Ga3AlAs4 (P3m1) (at 3 GPa) was studied in DFT-PBE, where its mean electron mass equals 0.05 electron masses.

AgTlTeO3 (Iba2) (+3.38% shear strain between [100] and [010]) was studied in rev-vdW-DF2, where its mean electron mass equals 0.58 electron masses.

Within DFT-PBE, SbTaO4 (Cmmm) is found to have a mean electron mass of 0.46 electron masses.

Within DFT (r2SCAN), orthorhombic Ta2O5 (Pmm2) (-0.5% strain applied along the [001] axis) is found to have a mean electron mass of 0.58 electron masses.

Within vdW-DF, Mg6CdZnO8 (C2/m) (+2.25% uniaxial strain along [100]) is found to have a mean electron mass of 0.33 electron masses.

GaN (+3% equibiaxial strain in (0001), other strain components zero) was studied in DFT (LDA), where its mean electron mass equals 0.15 electron masses. As measured, unstrained GaN (wurtzite, P63mc) has an electron mass of 0.2 m_e (300 K).

triclinic Cd3Br4Cl2 (P-1) ((100) plane strained biaxially by -3.6%) was studied in rev-vdW-DF2, where its mean electron mass equals 0.28 electron masses.

Within PW91, trigonal ordered CdSe0.25Te0.75 (P3m1) ((0001) plane strained biaxially by -1%) is found to have a mean electron mass of 0.05 electron masses.

An atomically thin sheet of SnZnSe2 was studied in DFT (LDA), where its mean electron mass equals 0.27 electron masses.

orthorhombic ScPb2SbO6 (Imm2) (-2.4% equibiaxial strain in (100), other strain components zero) was studied in DFT (LDA), where its mean electron mass equals 0.31 electron masses.

trigonal ordered In0.5Ga0.5Se (P-3m1) ((0001) plane strained biaxially by -1.2%) was studied in DFT (LDA), where its mean electron mass equals 0.09 electron masses.

rhombohedral CsAuC2N2 (R-3) was studied in DFT-PBEsol, where its mean electron mass equals 0.77 electron masses.